{"compound": "gaseous NHBr2⁺", "system": "doublet, cation of: dibromoamine", "method": "ωB97X-D3(BJ)", "harmonic vibrational wavenumber (mode 1 of 6, in increasing order) [1/cm]": 204, "harmonic vibrational wavenumber (mode 2 of 6, in increasing order) [1/cm]": 395, "harmonic vibrational wavenumber (mode 3 of 6, in increasing order) [1/cm]": 638, "harmonic vibrational wavenumber (mode 4 of 6, in increasing order) [1/cm]": 805, "harmonic vibrational wavenumber (mode 5 of 6, in increasing order) [1/cm]": 1329, "harmonic vibrational wavenumber (mode 6 of 6, in increasing order) [1/cm]": 3512}